Computed values

Q: What does DFT (LDA) give for a Bi_In center (4-fold site) in tetragonal In₃S₄ in I4₁/amd (1 of 12 replaced) (remark: doubtful: it includes the strain energy of another functional's geometry)?
A: The substitutional energy is 1.10 eV.

Task: estimate the MACE-MPA-0+D3(BJ) (machine-learned potential) result for a N_O center (2-fold site) in orthorhombic dilithium sulfate in Cmcm (1 of 24 replaced).
Answer: substitutional energy 4.90 eV

Task: estimate the SG4 result for P substituting for Se (site 1 of 2) in Pb3SSe2 in P-1 (1 in 8) (remark: doubtful).
Answer: substitutional energy 1.53 eV

Q: What does DFT-PBEsol give for a Ta_In center in indium monoantimonide-I (1 of 16 replaced) (remark: doubtful)?
A: The substitutional energy is 2.67 eV.

Task: estimate the r2SCAN+D3(BJ) result for Sn substituting for Ga (next to 3 As and 1 P) in Ga3AlPAs3 in Pmm2 (1 in 12).
Answer: substitutional energy 1.92 eV

Task: estimate the hybrid DFT (HSE06) result for a Cl_P center in wurtzite gallium monophosphide in P6₃mc (1 of 18 replaced) (remark: doubtful: it includes the strain energy of another functional's geometry).
Answer: substitutional energy 2.63 eV

Q: What does HSE06+D3(BJ) give for a Cl_Se center in cinnabar-type mercury(II) selenide (1 of 12 replaced) (remark: doubtful: it includes the strain energy of another functional's geometry)?
A: The substitutional energy is 0.30 eV.

Task: estimate the SevenNet-0 (machine-learned potential) result for a Re_Mn center (next to 2 Co, 4 Fe and 6 Mn) in orthorhombic Mn₂FeCo in Pmm2 (1 of 16 replaced).
Answer: substitutional energy 0.02 eV

Task: estimate the r2SCAN+SOC result for a Sn_Al center in hexagonal TiTa₂AlC₂ in P6₃/mmc (1 of 8 replaced) (remark: doubtful: it includes the strain energy of another functional's geometry).
Answer: substitutional energy 0.78 eV

Task: estimate the rVV10 result for a Bi_Te center (site 3 of 8) in trigonal W₂MoVTe₈ in P3m1 (1 of 24 replaced).
Answer: substitutional energy 1.23 eV

Task: estimate the MACE-MPA-0+D3(BJ) (machine-learned potential) result for a Ga_Sn center (site 2 of 2) in a sheet of HfSn₂PtSe₈ (1 of 6 replaced).
Answer: substitutional energy 0.20 eV

Task: estimate the PET-OMat-S (machine-learned potential) result for a Mn_Cu center in stannite-type Cu₂HgSnSe₄ (1 of 8 replaced).
Answer: substitutional energy -0.10 eV